First-principles data

Task: estimate the HSE06 result for Pb$_2$Mg$_2$SSe$_3$ (#156).
Answer: lattice constant a 4.307 Å, lattice constant c 15.55 Å, density 4.867 g/cm³ and mean distance to the nearest neighbour 2.667 Å